Formula & System & Method & Remark & Mean absolute C_Q(¹⁷O) (all sites) [MHz] & Average absolute nuclear quadrupole coupling constant (C_Q) of ¹⁷O for the 44 sites with 3-fold metal coordination [MHz] & Average absolute nuclear quadrupole coupling constant (C_Q) of ¹⁷O for the 52 sites with 4-fold metal coordination [MHz] \\
\hline
melt-quenched amorphous InGaZnO$_4$ (quench rate 3 K/ps) & 96 O atoms, defect-free, melt-quenched sample 3 & HSE06 on r2SCAN geometries & such values missed their lab check; a learned potential made the glass & 3.82 & 4.84 & 2.96 \\